Si₃Mo₂C₂N₃ in R3m, pressure: 16 GPa
functional: r2SCAN+rVV10
near-Fermi-level density of states (DOS, window half-width ≈ 0.2 eV): 0.192 states/eV per atom